DFT results

compound; system; method; remark; result
Si–Ge bond cleavage in Si(GeH3)2(OH)-GeH3 (a cluster model of SiGe) by HF in aqueous solution; extra explicit waters: 3, etchant: 1 M, mechanism: associative; ωB97M-V/SMD//B3LYP-D4; this method missed its lab check; "reactant complex (RC) electronic energy relative to infinitely separated reactants -35.0 kJ/mol; ΔEel(separated reactants → TS1, Si–F formation + 2 H transfers) 1.4 kJ/mol; electronic energy of adduct IM1 with respect to the separated reactants -4.3 kJ/mol; electronic energy of the second saddle point (Si-Ge breaking) relative to the separated-reactant asymptote 14.7 kJ/mol; INT2 electronic energy relative to infinitely separated reactants (bond broken, new substituent on the central atom) 9.5 kJ/mol; relative electronic energy of TS3 (transfer of 2 H, separated reactants = 0) 23.3 kJ/mol"
Si–O bond-breaking step in the wet etching of SiO2 (modeled by the Si(OSiH3)3-OH cluster) by CH3COOH(aq); extra explicit waters: 3, etchant: 1 M, mechanism: associative; ωB97M-V/SMD//B3LYP-D4; this method missed its lab check; "reactant complex (RC) electronic energy relative to infinitely separated reactants -50.7 kJ/mol; electronic energy of the first saddle point (Si–O bond making with H transfer) relative to the separated-reactant asymptote 1.3 kJ/mol; electronic energy of the intermediate adduct with respect to the isolated reactants -16.2 kJ/mol; electronic energy of the second saddle point (Si-O breaking) relative to the separated-reactant asymptote -3.8 kJ/mol; electronic energy of the post-reactive complex measured from the reactants at infinite separation -21.8 kJ/mol"
aqueous cleavage of the Zn-O bond of Zn(OH)(H2O)2-OIn(OH)2(H2O) (a cluster model of an oxide of In, Ga, Zn or Sn, such as IGZO or ITO) by acid hydrolysis with H3O⁺; 3 additional explicit water molecules, 1 M etchant, hydrolysis; ωB97M-V/SMD//B3LYP-D4; "this method missed its lab check; includes the metal's uptake of water; the metal may hold too few waters; forms with a further bridge, which can be much lower, were left out"; "reactant complex (RC) electronic energy relative to infinitely separated reactants -133.7 kJ/mol; transition-state electronic energy for Zn–O bond cleavage relative to separated reactants -107.5 kJ/mol; electronic energy of the post-reactive complex measured from the reactants at infinite separation -117.4 kJ/mol"
aqueous Si(OH)F2-H + OH⁻ reaction (Si-H bond broken); extra explicit waters: 3, etchant: 1 M, mechanism: associative; ωB97M-V/SMD//B3LYP-D4; this method missed its lab check; "reactant complex (RC) electronic energy relative to infinitely separated reactants -102.5 kJ/mol; ΔEel(separated reactants → TS1, Si–O formation + 2 H transfers) -53.8 kJ/mol; electronic energy of adduct IM1 with respect to the separated reactants -134.8 kJ/mol; electronic energy of the second saddle point (Si-H breaking) relative to the separated-reactant asymptote -37.4 kJ/mol; INT2 electronic energy relative to infinitely separated reactants (bond broken, new substituent on the central atom) -50.4 kJ/mol; relative electronic energy of TS3 (transfer of 2 H, separated reactants = 0) -32.9 kJ/mol"
the aqueous cleavage of the Ge-Cl bond of Ge(OH)3-Cl by HF with H3O⁺; 3 further explicit waters, etchant at 1 mol/L, its parts already together, associative path; ωB97M-V/SMD//B3LYP-D4; this method missed its lab check; "reactant complex (RC) electronic energy relative to infinitely separated reactants -44.6 kJ/mol; electronic energy of the first saddle point (Ge–F bond making with H transfer) relative to the separated-reactant asymptote -36.4 kJ/mol; electronic energy of the intermediate adduct with respect to the isolated reactants -67.0 kJ/mol; electronic energy of the second saddle point (Ge-Cl breaking) relative to the separated-reactant asymptote -38.3 kJ/mol; electronic energy of the post-reactive complex measured from the reactants at infinite separation -46.9 kJ/mol"
aqueous-phase scission of the Si-O linkage by H2F3⁻ in the Si(CH3)(OH)2-OSiH3 cluster representing an organosilicate low-κ dielectric; extra explicit waters: 3, etchant: 1 M, mechanism: associative; ωB97M-V/SMD//B3LYP-D4; this method missed its lab check; "reactant complex (RC) electronic energy relative to infinitely separated reactants -55.4 kJ/mol; electronic energy of the first saddle point (Si–F bond making with H transfer) relative to the separated-reactant asymptote -15.8 kJ/mol; electronic energy of adduct IM1 with respect to the separated reactants -43.0 kJ/mol; second-step (H transfer) transition-state electronic energy relative to the reactants at infinite separation -20.0 kJ/mol; relative electronic energy of the second intermediate (adduct, separated reactants set to zero) -25.1 kJ/mol; electronic energy of the third transition state relative to the separated reactants (Si-O breaks and 2 H transfers) -16.6 kJ/mol"
aqueous cleavage of the Si-O bond of SiF3-OB(OH)3⁻ (a cluster model of borosilicate glass) by F⁻; extra explicit waters: 3, etchant: 1 M, mechanism: associative; ωB97M-V/SMD//B3LYP-D4; "this method missed its lab check; continuum solvation is poor at so high a charge"; "reactant complex (RC) electronic energy relative to infinitely separated reactants -41.7 kJ/mol; TS1 electronic energy relative to the free reactants (Si-F bond forms) -36.5 kJ/mol; electronic energy of adduct IM1 with respect to the separated reactants -84.1 kJ/mol; E_elec of the Si–O bond-forming transition state TS2 relative to the sum of the isolated reactant energies -56.3 kJ/mol; relative electronic energy of the second intermediate (adduct, separated reactants set to zero) -74.8 kJ/mol; relative electronic energy of TS3 (transfer of 2 H, separated reactants = 0) -34.1 kJ/mol"
aqueous cleavage of the Si-Si bond of SiH2(OH)-SiH2BH3⁻ (a cluster model of boron-doped silicon) by F⁻; extra explicit waters: 3, etchant: 1 M, mechanism: associative; ωB97M-V/SMD//B3LYP-D4; "this method missed its lab check; continuum solvation is poor at so high a charge"; "reactant complex (RC) electronic energy relative to infinitely separated reactants -44.4 kJ/mol; TS1 electronic energy relative to the free reactants (Si-F bond forms) -7.2 kJ/mol; electronic energy of the intermediate adduct with respect to the isolated reactants -18.1 kJ/mol; electronic energy of the second transition state relative to the separated reactants (Si-Si breaks and 2 H transfers) 64.9 kJ/mol; electronic energy of the post-reactive complex measured from the reactants at infinite separation -127.7 kJ/mol"